- SbTeSe3 in P2_1/m, at 6 GPa: MS2 reflectivity at 589 nm 58.76 %, 589 nm refractive index 4.693, imaginary refractive index (589 nm) 3.620, 193 nm refractive index 1.063, imaginary refractive index (193 nm) 1.837
- NiPtCuAl5 in P4mm: r2SCAN reflectivity at 589 nm 68.61 %, 589 nm refractive index 2.826, imaginary refractive index (589 nm) 4.624, 193 nm refractive index 1.108, imaginary refractive index (193 nm) 2.028
- WTiZrHfS8 in P2/m: r²SCAN+rVV10 reflectivity at 589 nm 41.49 %, 589 nm refractive index 3.176, imaginary refractive index (589 nm) 2.068, 193 nm refractive index 2.157, imaginary refractive index (193 nm) 1.764
- Al8Ni2PtIrRu4 in Fmm2: PBEsol reflectivity at 589 nm 50.75 %, 589 nm refractive index 2.776, imaginary refractive index (589 nm) 2.879, 193 nm refractive index 2.409, imaginary refractive index (193 nm) 1.726